RPBE gives zinc at the Σ9 (114)[1-10] symmetric tilt grain boundary in bcc tungsten (one solute atom per 0.85 nm²) (remark: the same calculation in r2SCAN missed its lab check) an impurity segregation energy from substitutional solution in bulk tungsten, energetically most favourable site (negative if bound) of -0.76 eV.